Computed values

bare amorphous InGaZnO4 substrate, surface Ga atom (bonded to 3 O, and to N of the adsorbate; 1.1 Å below the adsorbate-free surface's top heavy atom) beside reacted SiH3(NiPr2) (split into C6H16NSi (on Ga and O) and H (on Zn)), θ = 0.86 nm⁻² by HSE06 ΔSCF on r2SCAN+rVV10 geometries (remark: its lab check passed, but had no case like this; one small patch, and a learned potential made the glass; other products may be lower) => ΔBE(Ga 2p3/2) vs. the substrate peak 1.01 eV
clean (10-10)-oriented GaN surface, surface Ga atom (bonded to 3 N, and to C of the adsorbate; 0.2 Å above the adsorbate-free surface's top heavy atom) beside reacted InMe3 (split into CH3In (on Ga and N), CH3 (on N) and CH3 (on Ga)), θ = 1.01 nm⁻² by PBEsol ΔSCF on r2SCAN+rVV10 geometries (remark: its lab check passed, but had no case like this; other products may be lower) => ΔBE(Ga 2p3/2) vs. the substrate peak -0.50 eV